Calculated properties

A boron dopant on a nitrogen site in Ti₂ZnN (P6₃/mmc, #194) (1 in every 8 substituted) was studied in r2SCAN, where its substitutional energy equals 3.2 eV.

The (010) facet of BaCF (C2/m, #12) (10.8 Å thick film) was studied in mBEEF, where its calculated band gap Eg equals 3.4 eV.

Within optB88-vdW, pyrite-type IrO₂ is found to have an electronic density of states near the Fermi level (within about 0.4 eV) of 0.627 states/eV per atom.

A neutral palladium-site vacancy in Sr₂Pd₃Ge (R3̄m, #166) (24-atom supercell, referenced to the pure elements) was studied in HSE06 (remark: doubtful: it includes the strain energy of another functional's geometry), where its E_f equals 1.7 eV.